Calculated properties

Formula	Space group	System	Functional	Remark	Result
reaction AlOF₂(g) + e⁻ → AlF₂⁻(g) + O(g)	-	-	CCSD(T)//ωB97X-D3(BJ)	not checked against measurements	thermochemical threshold energy at 0 K 2.55 eV
amorphous In-Ga-Zn oxide (In:Ga:Zn = 2:1:1)	-	Zn atom (bonded to 4 O and 1 H; to 4 O without the defect; 1.95 Å from the defect) at interstitial H (charge -1; as H on metal; nearest metals In at 1.8 Å, Zn at 2.0 Å, In at 2.8 Å, In at 2.9 Å and Ga at 2.9 Å)	LAK on r2SCAN geometries	such values missed their lab check; a learned potential made the glass; usually not the lowest form at this charge	quadrupole coupling C_Q of ⁶⁷Zn -33.0 MHz
amorphous mixed oxide of indium, gallium and zinc in the atomic proportions 5:1:6	-	O atom (bonded to 1 In, 2 Ga and 1 Zn; 2.87 Å from the defect) at an O vacancy holding one H (charge +1; as H on metal; the missing O was bonded to 1 In, 1 Ga and 1 Zn; nearest metals Ga at 1.8 Å, Zn at 2.0 Å, In at 2.5 Å, Zn at 3.3 Å and In at 3.8 Å)	HSE06 on r2SCAN geometries	such values missed their lab check; a learned potential made the glass	quadrupole coupling C_Q of ¹⁷O 2.98 MHz
4-layer MoS₂ vdW stack with AbA/BcB/CaC/AcA interlayer registry	-	sites lettered from the bottom, anions in capitals	DFT (LDA)	not checked against measurements	lattice constant (fixed at the lone layer's) 3.120 Å; electrostatic potential step (vacuum above minus below) -167.1 mV; out-of-plane 2D polarization (positive upward) -1.480 pC/m
tetragonal P4mm PbTiO₃(001) ferroelectric capacitor with Ir(001) electrodes under short-circuit boundary conditions	-	17 cation planes thick, ending in TiO2, fcc Ir strained to fit the film, abrupt single-domain model, at the interface that the polarization points toward	r2SCAN+rVV10	not checked against measurements	distance from the film's outermost cations to the electrode's first plane 1.90 Å; buckling of the electrode's first plane 0.00 Å; Bader charge of the nearer half of the electrode -0.46 e/nm²; mean Bader charge of the film's outermost O -1.17 e; greatest height of the film's O beyond its outermost cations -0.24 Å
Si(100)-(2×1), with one H on each dimer atom	-	band of the rock of CH3 bonded to C (mixed with the N-C stretch of CH3 bonded to N; the lower in wavenumber of 2 such; one mode per cell) at the reacting site after the step Si-H* + Hf(NEtMe)4 → Si-NEtMe* + HfH(NEtMe)3, 1.2 nm² cell	r2SCAN+rVV10	not checked against measurements; this method's intensities are noisy on Si and Ge, and weak ones by twofold or more; the product may have lower forms	infrared intensity (per cell, field normal to the surface) 26 km/mol
the reaction CHCHCHCHCHO* + O* → CHCHCHCHCO* + OH* on Co(0001)	-	-	rev-vdW-DF2	this method missed its lab check	activation barrier from the separately adsorbed reactants 1.12 eV
Ru (single atom) / free-standing pristine 1L GaS	-	where it lands	r2SCAN+rVV10	this method missed its lab check	distance from the sheet's mid-plane 3.85 Å
the gas-phase dissociative ionization e⁻ + Cl2O → ClO⁺ + Cl + 2 e⁻	-	-	CCSD(T)//ωB97X-D3(BJ)	not checked against measurements	thermochemical threshold energy at 0 K 12.23 eV
α-Al₂O₃	R3̄c, #167	Si at the Al position (Si_Al), charge +1, atom: Al with 6 O at 1.83 to 2.00 Å, 2.6 Å from the defect	r2SCAN ΔSCF	such values missed their lab check, which had only other elements	core-level Al 2p binding-energy shift (relative to the perfect crystal) 0.52 eV; initial-state part of the Al 2p shift (relative to the perfect crystal) 0.51 eV; final-state (screening) part of the Al 2p shift (relative to the perfect crystal) 0.01 eV
gas-phase ion-pair formation e⁻ + AuMe(C2H4) → AuMe⁻ + C2H4⁺ + e⁻	-	-	r2SCAN-D4//ωB97X-D3(BJ)	not checked against measurements	thermochemical threshold energy at 0 K 10.80 eV
low-density non-crystalline InGaZnO₄ (mass density 5.53 g/cm³)	-	Zn atom (bonded to 5 O at 1.95 to 2.19 Å), defect-free, quenched sample 2	r2SCAN with semicore states	such values missed their lab check; a learned potential made the glass	quadrupole coupling C_Q of ⁶⁷Zn -19.7 MHz
amorphous SiO₂ with 4.1 OH/nm²	-	reaction O-H* + MoCp2H2 → O-MoH(C5H5)2* + H2 (MoCp2H2 = bis(cyclopentadienyl)dihydridomolybdenum) at a full inhibitor layer of bis(dimethylamino)dimethylsilane (bound by SiMe2(NMe2)2 + H* → SiC4H12N* + C2H7N; 2.1 per nm²), less one molecule per cell,, 1.45 nm² cell	ωB97M-V//r2SCAN+rVV10	not checked against measurements; a spectator ligand has slipped on or left its metal; includes a rearrangement of the surface; one patch of a glass that a learned potential made; the reference layer relaxed to a lower form; the slab has a lower form	transition-state energy (relative to the separated reactants) 1.91 eV; activation barrier (from the adsorbed state) 2.79 eV; shift of the transition-state energy by the inhibitor (inhibited less uninhibited surface, each at its best site) 1.71 eV
single Re atom on freestanding pristine monolayer 1T-HfS₂	-	-	RPBE on r2SCAN+rVV10 geometries	the same calculation in r2SCAN+rVV10 missed its lab check; may not be converged; a second code binds it more weakly	binding energy (at its deepest site, against the free atom, positive if bound) 3.30 eV; energy relative to the free atom (at the transition state for passing through) -1.64 eV
gaseous Ta(NH2)⁻	-	quartet, anion of: amidotantalum	ωB97X-D3(BJ)	-	harmonic wavenumber (mode 1 of 6 in ascending order) 347 cm-1; harmonic wavenumber (mode 2 of 6 in ascending order) 451 cm-1; harmonic wavenumber (mode 3 of 6 in ascending order) 559 cm-1; harmonic wavenumber (mode 4 of 6 in ascending order) 1534 cm-1; harmonic wavenumber (mode 5 of 6 in ascending order) 3488 cm-1; harmonic wavenumber (mode 6 of 6 in ascending order) 3577 cm-1
clean (111) surface of rhodium	-	Co atom (in C10H10Co2O4; bonded to 4 C, and to 3 Rh of the surface) of reacted dicobalt hexacarbonyl tert-butylacetylene (split into C10H10Co2O4 (on Rh) and 2 × CO (on Rh)), coverage 1.01 per nm²	r2SCAN+rVV10	other products may be lower	shortest bond length Co-C 1.74 Å; longest bond length Co-C 2.24 Å; shortest bond length Co-Rh (to the surface) 2.48 Å; longest bond length Co-Rh (to the surface) 2.71 Å; height above the adsorbate-free surface's top heavy atom 2.1 Å
aqueous-phase hydrolysis of the Si-Ge linkage by water in the SiH₂(GeH₃)-GeH₃ cluster representing SiGe	-	3 further explicit waters, in pure water, associative path	ωB97M-V/SMD//B3LYP-D4	this method missed its lab check; in ωB97M-V/SMD it lies below a neighboring minimum, so is no barrier from that side	Gibbs energy of the first transition state relative to the separated reactants (Si-O forms and 2 H transfers, 25 °C) 111.5 kJ/mol
Ruddlesden-Popper Sr5Ti4O13	-	stress-free, space group Ccce, the ideal Ruddlesden-Popper cell's axes a ≤ b	r2SCAN+rVV10	this method missed its lab check; functionals disagree on whether it's polar; the soft mode is very sensitive to the pseudopotentials	soft-mode frequency along a 48 cm-1; soft-mode frequency along b 48 cm-1; soft-mode frequency along c 174 cm-1; soft-mode share of the ionic permittivity along a 0.40; soft-mode share of the ionic permittivity along b 0.40; soft-mode share of the ionic permittivity along c 0.13
AlHF₂/Ir(111)	-	-	rev-vdW-DF2	this method missed its lab check on binding energies; a bond is so stretched that an adsorbate may be little more than its pieces	harmonic free energy of adsorption at 10 Pa (200 °C) -1.32 eV; harmonic free energy of adsorption at 10 Pa (300 °C) -1.07 eV; harmonic free energy of adsorption at 10 Pa (400 °C) -0.83 eV
sinoite (N₂OSi₂)	-	La at the Si position (La_Si)	DD-RSH-CAM	the carriers may be the host's own; less sure for a partly filled d or f shell; a charge may not be stable; the host's gap may be too wide; this method missed its lab check	transition level above valence band (-1/-2) 7.22 eV; transition level below conduction band (-1/-2) 0.89 eV
the reaction cyclo[CH(SiI2)CHCHCHCH]* → cyclo[CH(SiI)CHCHCHCH]* + I* on Ni/Si-terminated NiSi(111)	-	-	optB88-vdW//rev-vdW-DF2	the same calculation in rev-vdW-DF2 missed its lab check	activation barrier from the adsorbed reactant 0.03 eV
O₃W	P2₁/c, #14	Cl at the O position (Cl_O), on the 4e site with 2 W neighbours at a mean 1.97 Å	DD-RSH-CAM	-	distance from the Cl atom to its nearest neighbour, W (charge +1) 2.36 Å; displacement of the Cl atom from the lattice site (charge +1) 0.66 Å; distance from the Cl atom to its nearest neighbour, W (charge 0) 2.37 Å; displacement of the Cl atom from the lattice site (charge 0) 0.68 Å
amorphous SiOCN containing 11 atomic percent hydrogen (modeled as Si₄₀O₄₀N₁₈C₁₀H₁₄)	-	one H2O molecule, at one cell's bottleneck, in a ring of 7 Si, 2 N and 5 O atoms, centred 1.33 Å from the nearest atom of the undisturbed glass, closest contact H to O 1.40 Å, at the transition state	r2SCAN+rVV10	the glass is a bond-switching model; for the intact gas, which may also react with the glass	Bader charge of the molecule -0.05 e; longest bond length in the molecule 1.009 Å; largest displacement of an atom of the glass 1.69 Å; strain energy of the glass 2.47 eV
gaseous HNsBu2⁺	-	doublet, cation of: di-sec-butylamine	ωB97X-D3(BJ)	-	zero-point energy 7.168 eV
adsorbate-free Si₀.₇₅Ge₀.₂₅(001)-(2×1) with its in-plane lattice constrained to that of Si (−1.0%)	-	reaction GeH4(g) → GeH3* + H* (dissociative adsorption) at the two atoms of one dimer (bare Ge and bare Ge), 2.36 nm² cell	r2SCAN+rVV10	not checked against measurements; one random arrangement of the alloy	adsorption energy before reaction (negative if bound) -0.42 eV; reaction energy (from the separated reactants to the product) -1.72 eV
Cu₂O(100) with a bridging OH density of 5.6 nm⁻², as a model of the native oxide on Cu	-	reaction Ru(chd)(CO)3 → C9H7O3Ru* + H* (by C-H scission; Ru(chd)(CO)3 = tricarbonyl(1,3-cyclohexadiene)ruthenium), 1.43 nm² cell, gas at 10 Pa	transition-state theory on HSE06-D3(BJ)//r2SCAN+rVV10	r2SCAN+rVV10 missed its lab check on sticking probabilities; a by-product's leaving isn't counted; a lower path may exist; the product can fall back, so it assumes a further step that takes 1 s; with estimated vibrations	log10 of the net rate per site in s⁻¹, ignoring competing reactions (150 °C) -17.4; log10 of the net rate per site in s⁻¹, ignoring competing reactions (250 °C) -14.4; log10 of the net rate per site in s⁻¹, ignoring competing reactions (350 °C) -13.2; log10 of the net rate per site in s⁻¹, ignoring competing reactions (450 °C) -13.3
the aqueous equilibrium [CeF(H2O)7]²⁺ ⇌ [CeF(OH)(H2O)6]⁺ + H⁺	-	-	r2SCAN-D4/SMD//B3LYP-D4 with 12 explicit outer waters	the same calculation in ωB97M-V/SMD missed its lab check; the method's mean absolute error on like measurements is 2.6 log units; a structure keeps a stray imaginary mode; Ce's f orbital was held fixed, which can move it by several kJ/mol	pKa at 25 °C 6.7
amorphous mixed oxide of indium, gallium and zinc in the atomic proportions 1:3:2	-	Ga atom (bonded to 4 O; 3.97 Å from the defect) at an O vacancy holding one H (charge +1; as H on metal; the missing O was bonded to 2 Ga and 1 Zn; nearest metals Ga at 1.7 Å, Zn at 1.9 Å, Ga at 2.1 Å, Ga at 2.9 Å and In at 3.5 Å)	HSE06 on r2SCAN geometries	such values missed their lab check; a learned potential made the glass; the sign means little, as η is near 1	quadrupole coupling C_Q of ⁷¹Ga -15.4 MHz
4H-SiC	P63mc	O on C's site next to P on Si's site, 4H polytype, charge +2, spin 1/2, on the hexagonal site of C and the quasi-cubic site of Si, about Cs symmetry, nucleus: Si with 4 C at 1.86 to 1.91 Å, 2.9 Å from the atom with the most spin, mean of 2 alike	PBEsol on HSE06 geometries	the isotropic part lacks core polarization	isotropic ²⁹Si hyperfine coupling a -36.6 MHz; axial ²⁹Si hyperfine coupling b (A∥ = a + 2b) -3.88 MHz
the gas-phase reaction ScCp2(NiPr2) → ScCp2 + NiPr2	-	-	r2SCAN-D4//PBE0-D3(BJ)	not checked against measurements	bond dissociation enthalpy at 298 K 280.9 kJ/mol
the gas-phase ion-pair formation e⁻ + InMe2(dmp) → InMe2⁻ + dmp⁺ (rearranged) + e⁻	-	dmp: 3-dimethylaminopropyl	ωB97M-V//ωB97X-D3(BJ)	not checked against measurements	thermochemical threshold energy at 0 K 6.99 eV
Al	Fm3̄m, #225	H in an interstitial site at the coherent twin boundary with (111) twin plane	PBEsol on rescaled r2SCAN geometries (VASP)	not checked against measurements	segregation energy (on the lowest site in the fault, negative if bound) -0.044 eV